DFT results

Formula  Space group  Functional  E$_{form}$ [eV/atom]
CoF4  P2/c  r2SCAN+U  -1.7
Y$_5$Bi$_3$  I4/mmm, #139  r2SCAN+rVV10  -0.9
MgBe$_4$TeSe$_4$  P2$_1$, #4  HSEsol  -0.9
Sm$_2$Te$_2$S  Ibam, #72  PBE  -1.6
calcite-type ScBO$_3$  R$\bar{3}$c, #167  HSE06  -3.2
NaNi$_2$O$_4$  P2$_1$/m, #11  r²SCAN  -1.3
MgIn$_2$SiP$_4$  I$\bar{4}$2m, #121  r²SCAN  -0.4
K$_3$O(NO$_2$)  I4cm, #108  r²SCAN  -1.1